Calculated properties

RbBeP (P-6m2) was studied in r2SCAN, where its calculated bandgap energy equals 1.31 eV.

rhombohedral LaFeO3 (biaxial ε∥ = -2.4%, (0001) plane) was studied in HSE06 (remark: doubtful), where its calculated bandgap energy equals 1.61 eV.